Computed values

crystal & symmetry & case & method & remark & result \\
\hline
Co$_{7}$Ga & Fm$\bar{3}$m, cubic & Al-for-Ga substitution, 1 out of 4 & r2SCAN+rVV10 & - & electronic density of states near the Fermi level (within about 0.4 eV) 0.759 states/eV per atom; near-E$_{F}$ spin polarization -64.02 %; net spin magnetization integrated over the cell 47.35 μ_B; maximum local spin moment 1.915 μ_B \\
(0 1 0) CdPb$_{3}$SeTe$_{3}$ surface & Amm2, orthorhombic & 8.8 Å thick layer & DFT-HSE06 & - & conduction band minimum below the vacuum level 3.41 eV \\
Al$_{4}$Ga$_{2}$In$_{3}$N$_{10}$Sc & C2, monoclinic & - & DFT-PBEsol & doubtful: it relaxed to a cell whose proportions differ from the given one's by over 8% & heat of formation -0.85 eV/atom \\
wolframite-type ScTaO4 & P2/c & V substituting for Sc, 1 in 4 & DFT-HSE06 & - & substitution energy E$_{sub}$ 2.74 eV \\